Task: estimate the EAM (force field) result for orthorhombic Fe6CoPd (Amm2).
Answer: VRH shear modulus G 73.10 GPa, Young's modulus (Voigt–Reuss–Hill average) 193.3 GPa, isotropic Poisson ratio (VRH) 0.322, polycrystalline longitudinal sound velocity 5.660 km s⁻¹, vt (polycrystal) 2.898 km s⁻¹ and ΘD (elastic) 423.0 K

Task: estimate the PET-OMat-S (machine-learned potential) result for hexagonal Hf4AlN3 (P6_3/mmc).
Answer: VRH shear modulus G 117.2 GPa, Young's modulus (Voigt–Reuss–Hill average) 291.4 GPa, elastic stiffness constant C11 344.5 GPa, elastic stiffness constant C12 110.9 GPa, elastic stiffness constant C13 119.0 GPa and elastic stiffness constant C33 312.1 GPa

Task: estimate the PET-MAD-S 1.6 (machine-learned potential) result for orthorhombic PbGe7 (Pmm2).
Answer: VRH shear modulus G 30.66 GPa and Young's modulus (Voigt–Reuss–Hill average) 77.48 GPa

Task: estimate the PET-MAD-S 1.6 (machine-learned potential) result for rhombohedral Pb3MgSe4 (R-3m).
Answer: VRH shear modulus G 24.26 GPa, Young's modulus (Voigt–Reuss–Hill average) 62.88 GPa, elastic stiffness constant C11 77.05 GPa, elastic stiffness constant C12 34.20 GPa, elastic stiffness constant C13 40.17 GPa and elastic stiffness constant C33 80.54 GPa

Task: estimate the TPSS result for zinc-blende aluminum nitride.
Answer: VRH shear modulus G 121.2 GPa, Young's modulus (Voigt–Reuss–Hill average) 302.7 GPa, elastic stiffness constant C11 287.9 GPa, elastic stiffness constant C12 157.1 GPa and elastic stiffness constant C44 183.0 GPa
Experimentally, AlN (P63mc) has a shear modulus of 127 GPa (typical polycrystalline ceramic, density 3.23 g/cm3) and a Young's modulus of 345 GPa (bulk value).

Q: What does SevenNet-l3i5 (machine-learned potential) give for tetragonal CoFePd3Ni3 (P-4m2)?
A: The VRH shear modulus G is 57.44 GPa, the Young's modulus (Voigt–Reuss–Hill average) is 150.0 GPa, the elastic stiffness constant C11 is 182.9 GPa, the elastic stiffness constant C12 is 93.17 GPa, the elastic stiffness constant C13 is 108.7 GPa and the elastic stiffness constant C33 is 168.9 GPa.

Task: estimate the DFT (PBEsol) result for monoclinic Cs2InCuO2 (C2/m).
Answer: VRH shear modulus G 5.06 GPa, Young's modulus (Voigt–Reuss–Hill average) 13.49 GPa, isotropic Poisson ratio (VRH) 0.333, polycrystalline longitudinal sound velocity 2.156 km s⁻¹, vt (polycrystal) 1.078 km s⁻¹ and ΘD (elastic) 115.5 K

Q: What does r2SCAN meta-GGA give for RbAu (Pm-3m) (on the lattice of CsAu)?
A: The VRH shear modulus G is 6.16 GPa, the Young's modulus (Voigt–Reuss–Hill average) is 14.68 GPa, the elastic stiffness constant C11 is 18.27 GPa, the elastic stiffness constant C12 is 2.77 GPa and the elastic stiffness constant C44 is 5.27 GPa.

Task: estimate the PET-MAD-S 1.6 (machine-learned potential) result for Na6ZnCd2 (C2/m).
Answer: VRH shear modulus G 6.78 GPa, Young's modulus (Voigt–Reuss–Hill average) 17.76 GPa, isotropic Poisson ratio (VRH) 0.309, polycrystalline longitudinal sound velocity 2.974 km s⁻¹, vt (polycrystal) 1.565 km s⁻¹ and ΘD (elastic) 170.5 K

Q: What does DFT (PBE) give for hexagonal InGa2P3 (P6_3mc) (on the lattice of InGa2As3)?
A: The VRH shear modulus G is 34.89 GPa, the Young's modulus (Voigt–Reuss–Hill average) is 78.36 GPa, the elastic stiffness constant C11 is 83.59 GPa, the elastic stiffness constant C12 is 14.54 GPa, the elastic stiffness constant C13 is 4.68 GPa and the elastic stiffness constant C33 is 96.70 GPa.

Task: estimate the PET-OMAD-S (machine-learned potential) result for SrAlSnH (P3m1).
Answer: VRH shear modulus G 28.93 GPa, Young's modulus (Voigt–Reuss–Hill average) 70.57 GPa, elastic stiffness constant C11 104.8 GPa, elastic stiffness constant C12 31.59 GPa, elastic stiffness constant C13 23.55 GPa and elastic stiffness constant C33 45.23 GPa

Q: What does PET-OMAD-S (machine-learned potential) give for rock-salt indium nitride (Fm-3m)?
A: The VRH shear modulus G is 99.70 GPa, the Young's modulus (Voigt–Reuss–Hill average) is 250.7 GPa, the energy difference ΔE with respect to the wurtzite phase is 162.6 meV atom⁻¹, the isotropic Poisson ratio (VRH) is 0.257, the polycrystalline longitudinal sound velocity is 5.988 km s⁻¹ and the vt (polycrystal) is 3.424 km s⁻¹.

Q: What does PET-MAD-S 1.6+D3(BJ) (machine-learned potential) give for tetragonal In2GaPAs2 (P-4m2)?
A: The VRH shear modulus G is 32.34 GPa, the Young's modulus (Voigt–Reuss–Hill average) is 82.92 GPa, the elastic stiffness constant C11 is 111.8 GPa, the elastic stiffness constant C12 is 27.37 GPa, the elastic stiffness constant C13 is 49.35 GPa and the elastic stiffness constant C33 is 94.94 GPa.

Task: estimate the WC result for rhombohedral NaSbSe2 (R-3m).
Answer: VRH shear modulus G 22.86 GPa, Young's modulus (Voigt–Reuss–Hill average) 57.29 GPa, elastic stiffness constant C11 81.92 GPa, elastic stiffness constant C12 23.14 GPa and elastic stiffness constant C13 24.10 GPa

Q: What does rev-vdW-DF2 give for trigonal ZrSSe (P3m1)?
A: The VRH shear modulus G is 24.80 GPa, the Young's modulus (Voigt–Reuss–Hill average) is 60.76 GPa, the elastic stiffness constant C11 is 124.1 GPa, the elastic stiffness constant C12 is 26.40 GPa and the elastic stiffness constant C13 is 10.18 GPa.

Q: What does DFT (PBE) give for rhombohedral CoHfO3 (R-3)?
A: The VRH shear modulus G is 46.50 GPa, the Young's modulus (Voigt–Reuss–Hill average) is 127.0 GPa, the elastic stiffness constant C11 is 263.2 GPa, the elastic stiffness constant C12 is 162.0 GPa, the elastic stiffness constant C13 is 97.00 GPa and the elastic stiffness constant C33 is 210.9 GPa.